| Formula | Case | Theory | Remark | Result |
|---|---|---|---|---|
| AlN (wurtzite), Zn content 16.7% and Hf content 16.7% of cation sites | (0001) film, εxx = εyy = +1%, single SQS cell (Al₃₂Zn₈Hf₈N₄₈), single ferroelectric domain | DFT (LDA) | not checked against measurements | piezoelectric tensor element e33 2.65 C/m2; piezoelectric tensor element e31 -0.68 C/m2; piezoelectric tensor element e15 -0.27 C/m2; e31,f -2.16 C/m2 |
| polar o-HfO₂ with 3.12% of the cations replaced by Mg and 1.56% of the O sites left vacant as compensation | biaxially strained (-1%) (001) film, one Hf₃₁MgO₆₃ special quasi-random supercell, monodomain state, direction 1 the long axis and direction 3 the polar axis, with P measured from fluorite | DFT (LDA) | not checked against measurements | piezoelectric tensor element e33 -1.05 C/m2; piezoelectric tensor element e31 -0.79 C/m2; piezoelectric tensor element e32 -1.32 C/m2; piezoelectric tensor element e15 -0.05 C/m2; piezoelectric tensor element e24 0.76 C/m2 |
| polar orthorhombic (Pca21) Hf0.5Zr0.5O2 with Sc on 6.25% of the cation sites and compensating vacancies on 1.56% of the O sites | (001) film at 0% biaxial strain, one quasi-random Hf15Zr15Sc2O63 cell, single domain, axis 1 the long one and 3 along the polarization as counted from fluorite | DFT (LDA) | not checked against measurements | piezoelectric tensor element e33 -1.43 C/m2; piezoelectric tensor element e31 -0.95 C/m2; piezoelectric tensor element e32 -1.40 C/m2; piezoelectric tensor element e15 -0.13 C/m2; piezoelectric tensor element e24 0.73 C/m2 |
| GaN (wurtzite), Sr content 8.33% and Ge content 8.33% of cation sites | cell and ions relaxed to zero stress, one Ga₄₀Sr₄Ge₄N₄₈ SQS cell, single ferroelectric domain | hybrid DFT (HSE06) | not checked against measurements | piezoelectric tensor element e33 0.73 C/m2; piezoelectric tensor element e31 -0.31 C/m2; piezoelectric tensor element e15 -0.32 C/m2; e31,f -0.53 C/m2 |
| polar orthorhombic (Pca21) Hf0.5Zr0.5O2 with La on 18.8% of the cation sites and compensating vacancies on 4.69% of the O sites | stress-free, one quasi-random Hf13Zr13La6O61 cell, single domain, axis 1 the long one and 3 along the polarization as counted from fluorite | DFT-PBEsol | not checked against measurements; functionals disagree widely | piezoelectric tensor element e33 -0.41 C/m2 |
| AlN (wurtzite), Zn content 16.7% and Zr content 16.7% of cation sites | (0001) film, εxx = εyy = +3%, single SQS cell (Al₃₂Zn₈Zr₈N₄₈), single ferroelectric domain | DFT (r2SCAN) | not checked against measurements | piezoelectric tensor element e33 2.85 C/m2; piezoelectric tensor element e31 -0.42 C/m2; piezoelectric tensor element e15 -0.10 C/m2; e31,f -1.99 C/m2 |
| wurtzite Al₀.₆₇Sc₀.₃₃N doped with 16.7% B on the cation sites | cell and ions relaxed to zero stress, one Al₂₄Sc₁₆B₈N₄₈ SQS cell, single ferroelectric domain | hybrid DFT (HSE06) | not checked against measurements | piezoelectric tensor element e33 2.49 C/m2; piezoelectric tensor element e31 -0.64 C/m2; piezoelectric tensor element e15 -0.19 C/m2; e31,f -2.16 C/m2 |
| ZnO (wurtzite), Li content 16.7% and In content 16.7% of cation sites | cell and ions relaxed to zero stress, one Zn₃₂Li₈In₈O₄₈ SQS cell, single ferroelectric domain | DFT-PBEsol | not checked against measurements; the gap is narrow, which makes responses unsure | piezoelectric tensor element e33 1.95 C/m2; piezoelectric tensor element e31 -0.77 C/m2; piezoelectric tensor element e15 -0.52 C/m2; e31,f -2.07 C/m2 |
| cation-codoped polar orthorhombic ZrO₂ containing La (3.12% of cation sites) and Ta (3.12% of cation sites) | fully relaxed (zero stress), one Zr₃₀LaTaO₆₄ SQS realization, single ferroelectric domain, Voigt axes 1 ∥ long lattice vector and 3 ∥ P counted from fluorite | hybrid DFT (HSE06) | not checked against measurements | piezoelectric tensor element e33 -1.54 C/m2; piezoelectric tensor element e31 -2.33 C/m2; piezoelectric tensor element e32 -1.80 C/m2; piezoelectric tensor element e15 -0.35 C/m2; piezoelectric tensor element e24 0.67 C/m2 |
| wurtzite ZnO with Be on 8.33% of the cation sites | (0001) film at +1% biaxial strain, one quasi-random Zn44Be4O48 cell, single domain | DFT-PBEsol | not checked against measurements | piezoelectric tensor element e33 1.34 C/m2; piezoelectric tensor element e31 -0.54 C/m2; piezoelectric tensor element e15 -0.44 C/m2; e31,f -1.22 C/m2 |
| wurtzite GaN with Sr on 4.17% of the cation sites and Ti on 4.17% of the cation sites | stress-free, one quasi-random Ga44Sr2Ti2N48 cell, single domain | DFT (LDA) | not checked against measurements | piezoelectric tensor element e33 0.87 C/m2; piezoelectric tensor element e31 -0.43 C/m2; piezoelectric tensor element e15 -0.32 C/m2; e31,f -0.69 C/m2 |
| wurtzite AlN doped with 8.33% La on the cation sites | (0001) film, εxx = εyy = -1%, single SQS cell (Al₄₄La₄N₄₈), single ferroelectric domain | DFT (r2SCAN) | not checked against measurements | piezoelectric tensor element e33 1.28 C/m2; piezoelectric tensor element e31 -0.62 C/m2; piezoelectric tensor element e15 -0.49 C/m2; e31,f -1.01 C/m2 |
| wurtzite-type AlN | (0001) film, -3% biaxial strain, single-domain | DFT (r2SCAN) | not checked against measurements | piezoelectric tensor element e33 0.98 C/m2; piezoelectric tensor element e31 -0.75 C/m2; piezoelectric tensor element e15 -0.52 C/m2; e31,f -0.98 C/m2 |
| polar o-Hf₀.₅Zr₀.₅O₂ with 9.38% of the cations replaced by Ca and 4.69% of the O sites left vacant as compensation | fully relaxed (zero stress), one Zr₁₅Hf₁₄Ca₃O₆₁ SQS realization, single ferroelectric domain, Voigt axes 1 ∥ long lattice vector and 3 ∥ P counted from fluorite | DFT-PBEsol | not checked against measurements; a more distorted form of the stress-free polar phase is lower | piezoelectric tensor element e33 -0.68 C/m2; piezoelectric tensor element e31 0.83 C/m2; piezoelectric tensor element e32 -1.52 C/m2; piezoelectric tensor element e15 0.18 C/m2; piezoelectric tensor element e24 0.69 C/m2 |
| Si-doped wurtzite Al₀.₇₅Sc₀.₂₅N with Si on 6.25% of cation sites and charge-compensating vacancies on 2.08% of cation sites | (0001) film, εxx = εyy = +1%, single SQS cell (Al₃₂Sc₁₂Si₃N₄₈), single ferroelectric domain | r2SCAN+rVV10 | not checked against measurements | piezoelectric tensor element e33 2.52 C/m2; piezoelectric tensor element e31 -0.55 C/m2; piezoelectric tensor element e15 -0.20 C/m2; e31,f -1.90 C/m2 |
| wurtzite AlN with Zn on 6.25% of the cation sites and Mo on 2.08% of the cation sites | stress-free, one quasi-random Al44Zn3MoN48 cell, single domain | DFT (r2SCAN) | not checked against measurements | piezoelectric tensor element e33 1.48 C/m2; piezoelectric tensor element e31 -0.58 C/m2; piezoelectric tensor element e15 -0.28 C/m2; e31,f -1.02 C/m2 |
| ZnO (wurtzite), Li content 25% and Al content 25% of cation sites | cell and ions relaxed to zero stress, one Zn₂₄Li₁₂Al₁₂O₄₈ SQS cell, single ferroelectric domain | DFT (LDA) | not checked against measurements | piezoelectric tensor element e33 1.38 C/m2; piezoelectric tensor element e31 -0.57 C/m2; piezoelectric tensor element e15 -0.53 C/m2; e31,f -1.21 C/m2 |
| polar o-HfO₂ with 6.25% of the cations replaced by Gd and 1.56% of the O sites left vacant as compensation | biaxially strained (+2%) (111) film, one Hf₃₀Gd₂O₆₃ special quasi-random supercell, monodomain state, direction 1 the long axis and direction 3 the polar axis, with P measured from fluorite | r2SCAN+rVV10 | not checked against measurements | piezoelectric tensor element e33 -1.51 C/m2; piezoelectric tensor element e31 -2.48 C/m2; piezoelectric tensor element e32 -1.81 C/m2; piezoelectric tensor element e15 -0.41 C/m2; piezoelectric tensor element e24 0.61 C/m2 |
| polar orthorhombic (Pca21) HfO2 with Nb on 6.25% of the cation sites and N on 3.12% of the anion sites | stress-free, one quasi-random Hf30Nb2O62N2 cell, single domain, axis 1 the long one and 3 along the polarization as counted from fluorite | DFT (LDA) | not checked against measurements | piezoelectric tensor element e33 -1.42 C/m2; piezoelectric tensor element e31 -1.49 C/m2; piezoelectric tensor element e32 -1.50 C/m2; piezoelectric tensor element e15 -0.24 C/m2; piezoelectric tensor element e24 0.78 C/m2 |
| polar o-ZrO₂ with 6.25% of the cations replaced by In and 1.56% of the O sites left vacant as compensation | biaxially strained (0%) (111) film, one Zr₃₀In₂O₆₃ special quasi-random supercell, monodomain state, direction 1 the long axis and direction 3 the polar axis, with P measured from fluorite | r2SCAN+rVV10 | not checked against measurements | piezoelectric tensor element e33 -1.41 C/m2; piezoelectric tensor element e31 -1.47 C/m2; piezoelectric tensor element e32 -1.64 C/m2; piezoelectric tensor element e15 -0.16 C/m2; piezoelectric tensor element e24 0.69 C/m2 |
| wurtzite Al0.75Sc0.25N with Si on 8.33% of the cation sites and C on 8.33% of the anion sites | stress-free, one quasi-random Al32Sc12Si4C4N44 cell, single domain | DFT (r2SCAN) | not checked against measurements | piezoelectric tensor element e33 2.34 C/m2; piezoelectric tensor element e31 -0.70 C/m2; piezoelectric tensor element e15 -0.22 C/m2; e31,f -1.89 C/m2 |
| wurtzite Al₀.₇₅Sc₀.₂₅N with charge-compensating vacancies on 2.08% of cation sites and 2.08% of N sites | cell and ions relaxed to zero stress, one Al₃₅Sc₁₂N₄₇ SQS cell, single ferroelectric domain | DFT (LDA) | - | piezoelectric tensor element e33 2.75 C/m2; piezoelectric tensor element e31 -0.69 C/m2; piezoelectric tensor element e15 -0.24 C/m2; e31,f -2.49 C/m2 |
| wurtzite Al₀.₇₅Sc₀.₂₅N doped with 16.7% Ga on the cation sites | (0001) film, εxx = εyy = +1%, single SQS cell (Al₂₈Sc₁₂Ga₈N₄₈), single ferroelectric domain | DFT (LDA) | not checked against measurements | piezoelectric tensor element e33 2.54 C/m2; piezoelectric tensor element e31 -0.70 C/m2; piezoelectric tensor element e15 -0.24 C/m2; e31,f -2.19 C/m2 |
| polar o-Hf₀.₅Zr₀.₅O₂ with 3.12% of the cations replaced by Mg and 1.56% of the O sites left vacant as compensation | biaxially strained (0%) (001) film, one Zr₁₆Hf₁₅MgO₆₃ special quasi-random supercell, monodomain state, direction 1 the long axis and direction 3 the polar axis, with P measured from fluorite | DFT (r2SCAN) | not checked against measurements | piezoelectric tensor element e33 -1.21 C/m2; piezoelectric tensor element e31 -1.70 C/m2; piezoelectric tensor element e32 -1.60 C/m2; piezoelectric tensor element e15 -0.28 C/m2; piezoelectric tensor element e24 0.66 C/m2 |
| polar orthorhombic (Pca21) HfO2 | (101) film at +2% biaxial strain, single domain, axis 1 the long one and 3 along the polarization as counted from fluorite | r2SCAN+rVV10 | not checked against measurements | piezoelectric tensor element e33 -1.45 C/m2; piezoelectric tensor element e31 -2.27 C/m2; piezoelectric tensor element e32 -1.48 C/m2; piezoelectric tensor element e15 -0.34 C/m2; piezoelectric tensor element e24 0.65 C/m2 |
| AlN (wurtzite), Ca content 8.33% and Ti content 8.33% of cation sites | (0001) film, εxx = εyy = +2%, single SQS cell (Al₄₀Ca₄Ti₄N₄₈), single ferroelectric domain | DFT-PBEsol | not checked against measurements | piezoelectric tensor element e33 2.34 C/m2; piezoelectric tensor element e31 -0.50 C/m2; piezoelectric tensor element e15 -0.20 C/m2; e31,f -1.70 C/m2 |
| polar orthorhombic Hf₀.₅Zr₀.₅O₂ with Ti substituting for 12.5% of the cations | fully relaxed (zero stress), one Hf₁₄Zr₁₄Ti₄O₆₄ SQS realization, single ferroelectric domain, Voigt axes 1 ∥ long lattice vector and 3 ∥ P counted from fluorite | DFT (LDA) | not checked against measurements; functionals disagree widely | piezoelectric tensor element e33 -1.85 C/m2 |
| polar orthorhombic (Pca21) HfO2 with Y on 6.25% of the cation sites and compensating vacancies on 1.56% of the O sites | (001) film at +1% biaxial strain, one quasi-random Hf30Y2O63 cell, single domain, axis 1 the long one and 3 along the polarization as counted from fluorite | r2SCAN+rVV10 | not checked against measurements | piezoelectric tensor element e33 -1.62 C/m2; piezoelectric tensor element e31 -1.89 C/m2; piezoelectric tensor element e32 -1.48 C/m2; piezoelectric tensor element e15 -0.34 C/m2; piezoelectric tensor element e24 0.52 C/m2 |
| ZnO (wurtzite), Na content 4.17% and B content 4.17% of cation sites | cell and ions relaxed to zero stress, one Zn₄₄Na₂B₂O₄₈ SQS cell, single ferroelectric domain | DFT (r2SCAN) | not checked against measurements | piezoelectric tensor element e33 1.19 C/m2; piezoelectric tensor element e31 -0.58 C/m2; piezoelectric tensor element e15 -0.48 C/m2; e31,f -1.17 C/m2 |
| ZnO (wurtzite), Na content 4.17% and Y content 4.17% of cation sites | cell and ions relaxed to zero stress, one Zn₄₄Na₂Y₂O₄₈ SQS cell, single ferroelectric domain | DFT (r2SCAN) | not checked against measurements | piezoelectric tensor element e33 1.49 C/m2; piezoelectric tensor element e31 -0.65 C/m2; piezoelectric tensor element e15 -0.48 C/m2; e31,f -1.52 C/m2 |
| polar orthorhombic (Pca21) Hf0.5Zr0.5O2 with Mn on 6.25% of the cation sites and compensating vacancies on 3.12% of the O sites | stress-free, one quasi-random Hf15Zr15Mn2O62 cell, single domain, axis 1 the long one and 3 along the polarization as counted from fluorite | r2SCAN+rVV10 | not checked against measurements | piezoelectric tensor element e33 -1.19 C/m2; piezoelectric tensor element e31 -1.21 C/m2; piezoelectric tensor element e32 -1.52 C/m2; piezoelectric tensor element e15 -0.16 C/m2; piezoelectric tensor element e24 0.60 C/m2 |
| polar o-HfO₂ co-doped with cation-site Gd (3.12%) and anion-site F (1.56%) | fully relaxed (zero stress), one Hf₃₁GdO₆₃F SQS realization, single ferroelectric domain, Voigt axes 1 ∥ long lattice vector and 3 ∥ P counted from fluorite | DFT (r2SCAN) | not checked against measurements | piezoelectric tensor element e33 -1.29 C/m2; piezoelectric tensor element e31 -1.81 C/m2; piezoelectric tensor element e32 -1.45 C/m2; piezoelectric tensor element e15 -0.29 C/m2; piezoelectric tensor element e24 0.62 C/m2 |